compound; case; method; remark; segregation energy at the most stable site, relative to the most stable site in bulk Ru (negative = bound) [eV]
H impurity at the hcp Ru (11-22)[1-100] symmetric tilt GB; solute coverage of 1.06 nm⁻²; DFT (PBEsol); the same calculation in r2SCAN missed its lab check; -0.13